DFT results

Task: estimate the LAK on r2SCAN geometries result for an H that isn't a hydroxyl's at an O vacancy holding two H (charge +1; with one electron trapped on metals) in amorphous InGaZnO4 of low density (4.75 g/cm³) (remark: not checked against measurements; a learned potential made the glass; such forms are almost never the stable ones; some sites aren't minima in HSE06).
Answer: isotropic ¹H hyperfine coupling (mean over 4 sites) 82 MHz, isotropic ¹H hyperfine coupling (lowest of 4 sites) 4 MHz, isotropic ¹H hyperfine coupling (highest of 4 sites) 264 MHz and scatter (1σ) of the isotropic ¹H hyperfine coupling (over 4 sites) 123 MHz

Q: What does r2SCAN+rVV10 give for the reaction O-H* + AlMe3 → O-AlMe2* + CH4 (AlMe3 = trimethylaluminium) at a full inhibitor layer of acetic acid (bound by AcOH + OH* → C2H3O2* + H2O; 3.4 per nm²) on amorphous SiO2 with 4.1×10¹⁴ OH/cm² (in-plane cell area 1.45 nm²) (remark: one patch of a glass that a learned potential made; the slab has a lower form)?
A: The reacting H-C distance at the transition state is 1.33 Å, the reacting Al-O distance at the transition state is 3.02 Å, the reacting O-H distance at the transition state is 1.31 Å and the reacting Al-C distance at the transition state is 2.12 Å.